First-principles data

| formula | symmetry | case | theory | remark | result |
|---|---|---|---|---|---|
| α-quartz SiO₂ | P3₂21, trigonal | Hf_Si-F_O pair, net spin 0 μB at charge +1 and 1 μB at charge 0, in a metastable form at charge +1 | DD-r²SCAN | it has rearranged away from the named sites; one charge is never the lowest (negative U) | (+/0) charge transition level above the VBM 7.32 eV; (+/0) charge transition level below the CBM 3.26 eV |
| rearranged form of amorphous HfO2 with F, then modified (added HF: 6.7 per nm²) | - | recoil ejection of HfF5 from the surface, kick along the outward normal to the group HfF5 as a whole with ligands that it shared with its neighbours, which has 2 Hf-F and 3 F-Hf bonds to the surface and whose Hf lies 1.62 Å below the highest atom, 1.19 nm² cell at 0 K, one trajectory after a recoil of 12.83 eV | r²SCAN molecular dynamics | may be off, as the trajectory didn't conserve energy well; a learned potential made the glass | spin magnetic moment within the atom-centered spheres of the HfF₅ at 148.3 fs into the trajectory 0.00 Bohr magnetons; spin magnetic moment within the atom-centered spheres of the HfF₅ at 172.3 fs into the trajectory 0.00 Bohr magnetons; spin magnetic moment within the atom-centered spheres of the HfF₅ at 197.8 fs into the trajectory 0.00 Bohr magnetons; spin magnetic moment within the atom-centered spheres of the HfF₅ at 223.3 fs into the trajectory 0.00 Bohr magnetons; spin magnetic moment within the atom-centered spheres of the HfF₅ at 248.8 fs into the trajectory 0.00 Bohr magnetons; spin magnetic moment within the atom-centered spheres of the HfF₅ at 274.3 fs into the trajectory 0.00 Bohr magnetons |
| θ-Al₂O₃ | - | N_O center, charge +2, at a 3-fold site of O, C1 symmetry | r2SCAN meta-GGA | - | nitrogen–oxygen bond distance in the defect center 1.399 Å; net integrated spin magnetization 1 Bohr magnetons |
| amorphous-phase Ga₂O₃ | - | Ga atom (bonded to 4 O; to 5 O without the defect; 2.21 Å from the defect) at an O vacancy holding one H (charge +1; as H on metal; the missing O was bonded to 3 Ga; nearest metals Ga at 1.9 Å, Ga at 2.2 Å, Ga at 2.2 Å, Ga at 3.2 Å and Ga at 3.4 Å) | r2SCAN meta-GGA | not checked against measurements; a learned potential made the glass; without the cell's charged background, about 0.2 eV higher per unit of positive charge; with the core hole its sign may differ | Ga 1s binding energy shift in the initial-state approximation, relative to the Ga mean in the pristine film 0.56 eV; initial-state Ga 1s core-level binding energy shift relative to the same atom in the defect-free structure 0.35 eV |